DFT results

Task: estimate the SevenNet-0 (machine-learned potential) result for ordered Si0.5Ge0.5 (R-3m, No. 166).
Answer: frequency of the lowest Γ-point optical mode (negative values denote imaginary frequencies) 93.69 1/cm

Task: estimate the PBE+D3 result for gray selenium (Se) (at 4 GPa).
Answer: frequency of the lowest Γ-point optical mode (negative values denote imaginary frequencies) 143.0 1/cm

Task: estimate the r2SCAN+rVV10 result for GeSSe (P3m1, No. 156).
Answer: frequency of the lowest Γ-point optical mode (negative values denote imaginary frequencies) 20.86 1/cm

Task: estimate the DFT-PBEsol result for ordered Hg0.5Zn0.5S0.75Se0.25 (P3m1, No. 156).
Answer: frequency of the lowest Γ-point optical mode (negative values denote imaginary frequencies) 23.17 1/cm

Q: What does DFT-r2SCAN give for CdZnSnO4 (Pmma, No. 51)?
A: The frequency of the lowest Γ-point optical mode (negative values denote imaginary frequencies) is 43.68 1/cm.

Q: What does DFT-r2SCAN give for ZrMoN2 (P4/mmm)?
A: The frequency of the lowest Γ-point optical mode (negative values denote imaginary frequencies) is -135.9 1/cm.

Task: estimate the DFT (LDA) result for a sheet of germanium monoselenide (+2.25% uniaxial strain along a shortest lattice vector, other dimensions held).
Answer: frequency of the lowest Γ-point optical mode (negative values denote imaginary frequencies) 63.49 1/cm

Q: What does PET-MAD-S 1.6 (machine-learned potential) give for Co2NF (P-4m2, No. 115)?
A: The frequency of the lowest Γ-point optical mode (negative values denote imaginary frequencies) is 188.1 1/cm.

Task: estimate the DFT-PBEsol result for ordered Ge0.75Si0.25 (C2/m, No. 12) (-1.6% biaxial strain in the (100) plane).
Answer: frequency of the lowest Γ-point optical mode (negative values denote imaginary frequencies) 74.71 1/cm

Task: estimate the PET-OMat-S (machine-learned potential) result for Ge2BiSbS5 (Cm, No. 8).
Answer: frequency of the lowest Γ-point optical mode (negative values denote imaginary frequencies) -110.8 1/cm

Q: What does PET-OMat-S (machine-learned potential) give for Cs4Ti2S5 (Cm)?
A: The frequency of the lowest Γ-point optical mode (negative values denote imaginary frequencies) is 22.40 1/cm.

Task: estimate the WC result for YScN2 (P4/mmm, No. 123) (+5.4% shear strain between [001] and [110]).
Answer: frequency of the lowest Γ-point optical mode (negative values denote imaginary frequencies) -183.5 1/cm

Q: What does DFT-PBEsol give for In2GaNAs2 (P3m1)?
A: The frequency of the lowest Γ-point optical mode (negative values denote imaginary frequencies) is 37.20 1/cm.

Q: What does PET-OMAD-S (machine-learned potential) give for wurtzite indium(III) nitride?
A: The frequency of the lowest Γ-point optical mode (negative values denote imaginary frequencies) is 78.02 1/cm.

Q: What does SevenNet-0+D3(BJ) (machine-learned potential) give for ZrPtSe4 (P2/m, No. 10)?
A: The frequency of the lowest Γ-point optical mode (negative values denote imaginary frequencies) is -28.07 1/cm.

Q: What does PET-OMat-S (machine-learned potential) give for ordered Mg1.5Zn1.5In2N4 (C2, No. 5)?
A: The frequency of the lowest Γ-point optical mode (negative values denote imaginary frequencies) is 57.74 1/cm.